Formula & Case & Theory & Remark & Result \\
\hline
gaseous Mn(allyl)2 & name: bis(allyl)manganese & ωB97M-V//ωB97X-D3(BJ) & a ground state's spin is unsure & proportion of Mn 3d character in the extra electron's orbital in the optimised anion structure 55 %; proportion of C 2p character in the extra electron's orbital in the optimised anion structure 29 %; proportion of Mn 4s character in the extra electron's orbital in the optimised anion structure 12 %; RMS radius of the excess-electron orbital in the relaxed anion 1.8 angstrom \\
gaseous MnH(CO) & name: carbonylhydridomanganese & ωB97M-V//ωB97X-D3(BJ) & spin-contaminated & proportion of Mn 3d character in the extra electron's orbital in the optimised anion structure 49 %; proportion of Mn 4s character in the extra electron's orbital in the optimised anion structure 44 %; fraction of the excess-electron orbital not spanned by the occupied free-atom shells at the anion equilibrium geometry 6 %; RMS radius of the excess-electron orbital in the relaxed anion 1.9 angstrom \\